formula; symmetry; system; functional; remark; ΔE vs. the undeformed cell [meV atom⁻¹]
MnCo7; P4/mmm; -1.2% isotropic strain within the (001) plane; GGA-PBEsol; doubtful; 3.440